Compound & Theory & Remark & Result \\
\hline
film of I4/mmm CsAuCl₃(112) on Ia3̄ Gd₂O₃(110) & r2SCAN+rVV10 & - & work of separation W_sep 0.407 J m⁻²; shortest nearest-neighbor distance across the interface 2.65 Å; dipole potential step across the interface 0.938 eV \\
film of I4/mcm AgAuF₄(100) on I4mm BaSrTi₂O₆(110) [perovskite (100)] & r2SCAN+rVV10 & - & work of separation W_sep 0.872 J m⁻²; shortest nearest-neighbor distance across the interface 2.09 Å; dipole potential step across the interface 0.933 eV \\
film of I4̄2d MgGeP₂(001) on Pnnm OsSb₂(010) & r2SCAN+rVV10 & - & work of separation W_sep 1.61 J m⁻²; shortest nearest-neighbor distance across the interface 2.23 Å; dipole potential step across the interface 0.251 eV \\
film of Im3̄m Mo(110) on Fm3̄m Ar(110) & r2SCAN+rVV10 & this method failed a lab check: work of separation & work of separation W_sep 0.145 J m⁻² \\
film of R3̄m KPrO₂(101̄4) on Pnma CaTiO₃(010), fit 2 & r2SCAN+rVV10 & - & work of separation W_sep 2.70 J m⁻²; shortest nearest-neighbor distance across the interface 1.93 Å; dipole potential step across the interface -2.85 eV \\
film of Fm3̄m Cu(100) on Fm3̄m ScAs(100) & r2SCAN+rVV10 & - & work of separation W_sep 2.03 J m⁻²; shortest nearest-neighbor distance across the interface 2.49 Å; contact potential difference 0.338 eV \\
film of C2/m TaAs₂(201̄) on C2/m NbAs₂(201̄) & r2SCAN+rVV10 & - & work of separation W_sep 2.73 J m⁻²; shortest nearest-neighbor distance across the interface 2.44 Å; contact potential difference 0.0764 eV \\
film of Fm3̄m NbN(100) on F4̄3m GaP(110) & r2SCAN+rVV10 & this method failed a lab check: work of separation & work of separation W_sep 1.21 J m⁻² \\
film of P4̄m2 Si₃Ge(112) [diamond structure (110)] on Fd3̄m Ge(110) & r2SCAN+rVV10 & - & work of separation W_sep 2.93 J m⁻²; shortest nearest-neighbor distance across the interface 2.41 Å; dipole potential step across the interface -0.00936 eV \\
film of Pm3̄m NbO(100) on Pm3̄m YPt₃(100) & r2SCAN+rVV10 & - & work of separation W_sep 5.39 J m⁻²; shortest nearest-neighbor distance across the interface 2.66 Å; contact potential difference -2.33 eV \\
film of P6₃/mmc CaIn₂P₂(101̄0) on Cmcm BaCu₄S₃(011) & r2SCAN+rVV10 & - & work of separation W_sep 0.682 J m⁻²; shortest nearest-neighbor distance across the interface 2.28 Å; dipole potential step across the interface -1.08 eV \\
P21/c Co2Al9(101) on Pnma TiSi(001) & r2SCAN+rVV10 & - & work of separation W_sep 3.28 J m⁻²; shortest nearest-neighbor distance across the interface 2.23 Å; contact potential difference 0.259 eV \\
film of Im3̄m Li(100) on P4/nmm BiOF(001) & r2SCAN+rVV10 & this method failed a lab check: work of separation & work of separation W_sep 2.32 J m⁻² \\
C2/m CuAl(11-2) on Fm-3m ZrO2(110) & r2SCAN+rVV10 & this method failed a lab check: work of separation & work of separation W_sep 1.56 J m⁻² \\
P-6m2 NbN(10-10) on Pm-3m CsPbCl3(100) & r2SCAN+rVV10 & this method failed a lab check: work of separation & work of separation W_sep 0.433 J m⁻² \\
F-43m BN(110) on Fd-3m Ge(111), fit 3 & r2SCAN+rVV10 & - & work of separation W_sep 0.843 J m⁻²; shortest nearest-neighbor distance across the interface 2.18 Å; dipole potential step across the interface 0.406 eV \\
Fm-3m BaO(100) on Pbam Bi2Al4O9(001) & r2SCAN+rVV10 & - & work of separation W_sep 0.798 J m⁻²; shortest nearest-neighbor distance across the interface 2.27 Å; dipole potential step across the interface -1.67 eV \\
film of P6₃/mmc Ti₃AlC₂(0001) on Pna2₁ ZnGeN₂(120), fit 2 & r2SCAN+rVV10 & this method failed a lab check: work of separation & work of separation W_sep 4.09 J m⁻² \\
film of Im3̄m Li(110) on Fm3̄m ScSe(100), fit 2 & r2SCAN+rVV10 & - & work of separation W_sep 0.886 J m⁻²; shortest nearest-neighbor distance across the interface 2.45 Å; contact potential difference 0.217 eV \\
I4/mmm In(101) on Pm-3m TiRe(111) & r2SCAN+rVV10 & - & work of separation W_sep 3.22 J m⁻²; shortest nearest-neighbor distance across the interface 2.82 Å; contact potential difference -0.414 eV \\
film of Fm3̄m SrO(100) on Fm3̄m PbSe(110) & r2SCAN+rVV10 & - & work of separation W_sep 0.539 J m⁻²; shortest nearest-neighbor distance across the interface 2.33 Å; dipole potential step across the interface -1.32 eV \\
film of P6̄m2 InSe(0001) on P4/nmm LaOCl(001) & r2SCAN+rVV10 & - & work of separation W_sep 0.189 J m⁻²; shortest nearest-neighbor distance across the interface 3.49 Å; dipole potential step across the interface -0.0180 eV \\
Cmcm NiB(110) on Pm-3m FeCo(110) & r2SCAN+rVV10 & - & work of separation W_sep 3.76 J m⁻²; shortest nearest-neighbor distance across the interface 2.24 Å; contact potential difference -0.249 eV \\
film of P4₂/mnm MoO₂(001) on Im3̄m W(100) & r2SCAN+rVV10 & - & work of separation W_sep 4.56 J m⁻²; shortest nearest-neighbor distance across the interface 1.84 Å; contact potential difference 0.153 eV \\
film of I4/mmm La₂BiO₂(101) on Fm3̄m ZrO₂(111) & r2SCAN+rVV10 & this method failed a lab check: work of separation & work of separation W_sep 1.02 J m⁻² \\
film of Fm3̄m Co(100) on Pmc2₁ AlGaN₂(010) [wurtzite (10-10)] & r2SCAN+rVV10 & this method failed a lab check: work of separation & work of separation W_sep 2.43 J m⁻² \\
film of P6₃/mmc Ti₂AlC(0001) on Fm3̄m Cu(100), fit 3 & r2SCAN+rVV10 & - & work of separation W_sep 4.31 J m⁻²; shortest nearest-neighbor distance across the interface 2.55 Å; contact potential difference 0.189 eV \\
film of F4̄3m ZnTe(100) on Fm3̄m MgSe(100) & r2SCAN+rVV10 & - & work of separation W_sep 0.368 J m⁻²; shortest nearest-neighbor distance across the interface 2.58 Å; dipole potential step across the interface 0.760 eV \\
film of C2/m MnPS₃(001) on R3̄m Al₄C₃(0001) & r2SCAN+rVV10 & - & work of separation W_sep 0.467 J m⁻²; shortest nearest-neighbor distance across the interface 2.83 Å; dipole potential step across the interface -0.0736 eV \\
film of P4/nmm NdOCl(001) on F4̄3m GaAs(100) & r2SCAN+rVV10 & - & work of separation W_sep 0.527 J m⁻²; shortest nearest-neighbor distance across the interface 2.79 Å; dipole potential step across the interface -0.0912 eV \\
P63/mmc Ta2AlC(0001) on P63/mmc Ru(0001) & r2SCAN+rVV10 & - & work of separation W_sep 6.16 J m⁻²; shortest nearest-neighbor distance across the interface 2.52 Å; contact potential difference -0.0465 eV \\
film of Pnma ThS₂(011) on Fm3̄m HfO₂(110) & r2SCAN+rVV10 & - & work of separation W_sep 1.44 J m⁻²; shortest nearest-neighbor distance across the interface 2.21 Å; dipole potential step across the interface 2.31 eV \\